Computed values

rVV10 run on C10H12N2Se4 (space group No. 2) finished: formation enthalpy = -0.02 eV atom⁻¹
SCAN run on HSbTe2 (space group C2/m) (remark: doubtful: it includes the strain energy of another functional's geometry) finished: formation enthalpy = 0.07 eV atom⁻¹
DFT-LDA run on Zr2CoSi3 (space group No. 194) (remark: doubtful: it includes the strain energy of another functional's geometry) finished: formation enthalpy = -0.82 eV atom⁻¹
SevenNet-l3i5 (machine-learned potential) run on HgHF (space group No. 129) finished: formation enthalpy = -0.42 eV atom⁻¹
DFT-LDA run on Ir3RuSe8 (space group No. 148) (remark: doubtful: it includes the strain energy of another functional's geometry) finished: formation enthalpy = -0.26 eV atom⁻¹
vdW-DF run on LuScTa2O8 (space group No. 3) (remark: doubtful: it includes the strain energy of another functional's geometry) finished: formation enthalpy = -3.53 eV atom⁻¹
DFT-LDA run on C9H6FNO3S (space group No. 2) finished: formation enthalpy = -0.32 eV atom⁻¹
GGA-PBEsol run on TmZnSn (space group P63/mmc) finished: formation enthalpy = -0.55 eV atom⁻¹
rev-vdW-DF2 run on Ga2B2N3As (space group No. 160) finished: formation enthalpy = -0.46 eV atom⁻¹
r²SCAN run on Co4Pd3 (space group No. 12), FM ordering (remark: doubtful: it includes the strain energy of another functional's geometry) finished: formation enthalpy = 0.03 eV atom⁻¹
r²SCAN run on TiAl5TaRe2 (space group No. 8) finished: formation enthalpy = -0.30 eV atom⁻¹
HSE run on TaWNb2Si4P4 (space group I4mm) finished: formation enthalpy = -0.64 eV atom⁻¹
r²SCAN run on VCo4Al3 (space group No. 123) finished: formation enthalpy = -0.45 eV atom⁻¹
DFT-LDA run on La4Tl2O (space group I4/mmm) finished: formation enthalpy = -1.17 eV atom⁻¹
GGA-PBEsol run on Ag2CdSiS3Te (space group No. 6) finished: formation enthalpy = -0.35 eV atom⁻¹
PBEsol+D3 run on C2H4P4 (space group No. 9) (remark: doubtful: it includes the strain energy of another functional's geometry) finished: formation enthalpy = 0.16 eV atom⁻¹
MS-PBEl run on C4H10Te (space group No. 1) (remark: doubtful: it includes the strain energy of another functional's geometry) finished: formation enthalpy = -0.11 eV atom⁻¹
MACE-MPA-0 (machine-learned potential) run on Ag3In2 (space group No. 164) finished: formation enthalpy = -0.02 eV atom⁻¹
MACE-MPA-0 (machine-learned potential) run on OsFeNi4 (space group Pmmm) finished: formation enthalpy = 0.02 eV atom⁻¹
GGA-PBEsol run on CaUSi4 (space group No. 8) (remark: not the ground state) finished: formation enthalpy = -0.32 eV atom⁻¹
HSE run on LiZrPdAl (space group P-43m) (remark: doubtful: it includes the strain energy of another functional's geometry) finished: formation enthalpy = -0.60 eV atom⁻¹
GGA-PBEsol run on Mg2HgCdSe4 (space group No. 143) finished: formation enthalpy = -0.79 eV atom⁻¹
DFT-LDA run on In4GaB2P7 (space group No. 44) (remark: doubtful: it includes the strain energy of another functional's geometry) finished: formation enthalpy = -0.09 eV atom⁻¹
r²SCAN run on YPd5Al4 (space group P4/mmm) finished: formation enthalpy = -0.88 eV atom⁻¹